Simulation summary

| Formula | Space group | Theory | Remark | Enthalpy of mixing ΔH_mix from the P3̄m1 end members Ti₅Ru₇ and Ta₅Ru₇ [meV atom⁻¹] |
|---|---|---|---|---|
| trigonal Ru₇Ti₂Ta₃ | P3̄m1 | MS0 | doubtful: it includes the strain energy of another functional's geometry | 11.38 |